At the DFT (r2SCAN) level, TiMoCSi in R3m (shear strain of +2.4% between the [112̄0] and [11̄00] directions) shows a mean distance to the nearest neighbour of 2.235 Å, a shortest distance from Ti to its first shell of neighbours of 2.093 Å and a longest distance from Ti to its first shell of neighbours of 2.104 Å.

At the DFT (PBE) level, a sheet of SbNbC2 shows a calculated smallest direct gap of 1.678 eV.